Computed values

formula, space group, case, expt., functional, result
BaSr15O16, Im-3m, -, -, r2SCAN+rVV10, volumetric mass density 5.14 g/cc; ΔE vs. competing phases 8 meV per atom; cohesive energy per atom 5.43 eV/atom
Sc11Rh4Al9, Cmmm, -, -, r2SCAN, volumetric mass density 4.26 g/cc; ΔE vs. competing phases 23 meV per atom; cohesive energy per atom 4.81 eV/atom; density of states at the Fermi level 0.47 per eV per atom
Mn4As3, C2/m, -, -, r2SCAN, volumetric mass density 6.16 g/cc; ΔE vs. competing phases 23 meV per atom; cohesive energy per atom 3.49 eV/atom; density of states at the Fermi level 0.28 per eV per atom
LaMgTl, "P-62m, no. 189", -, -, r2SCAN, volumetric mass density 7.10 g/cc; ΔE vs. competing phases -58 meV per atom; cohesive energy per atom 3.06 eV/atom; density of states at the Fermi level 0.08 per eV per atom
Li₃Pu₂Rh₄, "I4/mmm, no. 139", -, -, r2SCAN, volumetric mass density 10.41 g/cc; ΔE vs. competing phases 111 meV per atom; cohesive energy per atom 4.00 eV/atom; density of states at the Fermi level 0.67 per eV per atom
YNiZn, "Pnma, no. 62", -, -, r2SCAN, volumetric mass density 6.71 g/cc; ΔE vs. competing phases -2 meV per atom; cohesive energy per atom 3.84 eV/atom; density of states at the Fermi level 0.54 per eV per atom
La5Pb2Sn2, Cmce, -, -, r2SCAN+rVV10, volumetric mass density 7.37 g/cc; ΔE vs. competing phases -2 meV per atom; cohesive energy per atom 4.70 eV/atom; density of states at the Fermi level 0.43 per eV per atom
Sr₂₄Hf₃GeO₃₂, "Pm-3m, no. 221", -, -, r2SCAN, volumetric mass density 5.19 g/cc; ΔE vs. competing phases 53 meV per atom; cohesive energy per atom 5.68 eV/atom
Zr₄RhCu, "P4/mmm, no. 123", -, -, r2SCAN, volumetric mass density 7.58 g/cc; ΔE vs. competing phases 25 meV per atom; cohesive energy per atom 5.70 eV/atom; density of states at the Fermi level 0.61 per eV per atom
SrPr4Sn15, P4/mmm, -, -, r2SCAN, volumetric mass density 7.35 g/cc; ΔE vs. competing phases 46 meV per atom; density of states at the Fermi level 0.53 per eV per atom
Ag24RuP23S24, Cm, -, -, r2SCAN, volumetric mass density 4.63 g/cc; ΔE vs. competing phases 86 meV per atom; cohesive energy per atom 3.25 eV/atom
WGa₃₁Sb₂₄As₈, "Cm, no. 8", -, -, r2SCAN+rVV10, volumetric mass density 5.66 g/cc; ΔE vs. competing phases 69 meV per atom; cohesive energy per atom 3.22 eV/atom
Cs12Pb11BeBr24Cl12, P1, -, -, r2SCAN, volumetric mass density 4.58 g/cc; ΔE vs. competing phases 33 meV per atom; cohesive energy per atom 3.09 eV/atom
ZrTaN₃, "Pnma, no. 62", -, -, r2SCAN, volumetric mass density 9.72 g/cc; ΔE vs. competing phases 54 meV per atom; cohesive energy per atom 7.07 eV/atom
Sc₈Te, "I4/mmm, no. 139", -, -, r2SCAN, volumetric mass density 3.74 g/cc; ΔE vs. competing phases 135 meV per atom; cohesive energy per atom 4.01 eV/atom; density of states at the Fermi level 0.90 per eV per atom
SbAsS3, Pnma, -, "SbAsS3 (getchellite, P21/c): density = 4.02 g/cm³ (from X-ray cell)", r2SCAN+D4, volumetric mass density 4.08 g/cc; ΔE vs. competing phases 37 meV per atom
ErBiO₃, "R3c, no. 161", -, -, r2SCAN, volumetric mass density 9.11 g/cc; ΔE vs. competing phases 42 meV per atom
Pb₂₇Ti₂TaO₃₃, "P1, no. 1", -, -, r2SCAN+rVV10, volumetric mass density 9.36 g/cc; ΔE vs. competing phases 26 meV per atom; cohesive energy per atom 4.67 eV/atom; density of states at the Fermi level 0.08 per eV per atom
YRuGa₃, "Pm-3m, no. 221", -, -, r2SCAN, volumetric mass density 7.63 g/cc; ΔE vs. competing phases 12 meV per atom; cohesive energy per atom 4.42 eV/atom; density of states at the Fermi level 0.33 per eV per atom
delafossite copper scandium oxide, "R-3m, no. 166", -, -, r2SCAN, volumetric mass density 4.59 g/cc; ΔE vs. competing phases 13 meV per atom; cohesive energy per atom 5.98 eV/atom
Zn₁₆RhSi₁₅O₄₈, "P1, no. 1", -, -, r2SCAN, volumetric mass density 4.40 g/cc; ΔE vs. competing phases 66 meV per atom; cohesive energy per atom 5.29 eV/atom
Sc₃VN₄, "Cmmm, no. 65", -, -, r2SCAN, volumetric mass density 4.71 g/cc; ΔE vs. competing phases 47 meV per atom; cohesive energy per atom 6.42 eV/atom; density of states at the Fermi level 0.15 per eV per atom
Na₃VO₃S, "R3c, no. 161", -, -, r2SCAN, volumetric mass density 2.62 g/cc; ΔE vs. competing phases -7 meV per atom; cohesive energy per atom 4.52 eV/atom
L21 ScCu₂Ga, -, -, -, PBEsol, volumetric mass density 7.09 g/cc; ΔE vs. competing phases 8 meV per atom; density of states at the Fermi level 0.34 per eV per atom
Hf₂₀Ag₃AuSn₁₂, "P-31m, no. 162", -, -, r2SCAN, volumetric mass density 12.14 g/cc; ΔE vs. competing phases 21 meV per atom; cohesive energy per atom 5.37 eV/atom; density of states at the Fermi level 0.66 per eV per atom
ScZr₄N₆, "C2/m, no. 12", -, -, r2SCAN, volumetric mass density 5.82 g/cc; ΔE vs. competing phases 40 meV per atom; cohesive energy per atom 6.92 eV/atom; density of states at the Fermi level 0.18 per eV per atom
K₃V₃O₈, "P-3m1, no. 164", -, -, r2SCAN+U, volumetric mass density 3.25 g/cc; ΔE vs. competing phases -18 meV per atom
Ag₂MgGeS₄, "I-4, no. 82", -, -, r2SCAN, volumetric mass density 4.09 g/cc; ΔE vs. competing phases 3 meV per atom; cohesive energy per atom 3.55 eV/atom
Ti₁₅In, "P-6m2, no. 187", spin polarization neglected, -, r2SCAN, volumetric mass density 4.93 g/cc; cohesive energy per atom 4.56 eV/atom; density of states at the Fermi level 0.90 per eV per atom
Ca₂CrNbO₆, "P2₁/c, no. 14", -, -, r2SCAN+U, volumetric mass density 4.65 g/cc; ΔE vs. competing phases -25 meV per atom
MgRh3, Imm2, -, -, PBEsol, volumetric mass density 9.92 g/cc; ΔE vs. competing phases -21 meV per atom; density of states at the Fermi level 0.62 per eV per atom
Sr2FeO3F, P4/nmm, -, -, r2SCAN+U, volumetric mass density 5.04 g/cc; ΔE vs. competing phases 3 meV per atom